Computed values

r²SCAN+rVV10 predicts that near-interface regular In–O bond, a-HfO₂ on a-InGaZn₄O₇ (0.7 Å into the amorphous InGaZn4O7 from interface 2, total charge 0, reaction: among the atoms of In-O + H2O, a step that breaks Zn-O, O-Hf, Hf-O, Hf-O and O-H and forms In-O, Zn-O, Hf-O and O-H) (remark: one path at one site in one model; not checked against measurements) has an EIS − E(site⁰) − E(H₂O, gas) of -0.69 eV and an energy of the reaction-path end point relative to the neutral site and H₂O at infinite separation of -0.68 eV.

HISS gives an oxygen vacancy close to the Si(001)–SiO₂ interface in structural model 2 (0.3 Å into the amorphous SiO2 from interface 1, total charge 0, reaction: Si-Si + H2O → Si-OH + H-Si) (remark: one path at one site in one model; the bonds that change differ from those named; not checked against measurements) an EIS − E(site⁰) − E(H₂O, gas) of -0.40 eV, an apparent activation energy relative to the separated neutral site and gas-phase H₂O of -0.15 eV and an energy of the reaction-path end point relative to the neutral site and H₂O at infinite separation of -2.33 eV.

HSE06 gives a defect-free In-O bonding site near the interface of an a-SiO₂ film on a-InGaZnO₄ (model 2) (0.4 Å into the amorphous SiO2 from interface 1, total charge 0, reaction: In-O + H2O → In-OH + H-O) (remark: one path at one site in one model; the bonds that change differ from those named; an end point may not be fully relaxed; may include a change elsewhere in the stack; the start differs between HSE06 and r2SCAN; not checked against measurements) an EIS − E(site⁰) − E(H₂O, gas) of -0.19 eV.

r²SCAN+rVV10 predicts that a regular Si-O bond near the interface of HfO2/SiO2 on Si0.75Ge0.25(001) strained to Si (0.5 Å into the amorphous SiO2 from interface 1, the upper (001) face of Si0.75Ge0.25 against SiO2, total charge 0, reaction: Si-O + H2O → Si-OH + H-O) (remark: one path at one site in one model; not checked against measurements) has an EIS − E(site⁰) − E(H₂O, gas) of -1.84 eV and an apparent activation energy relative to the separated neutral site and gas-phase H₂O of 0.85 eV.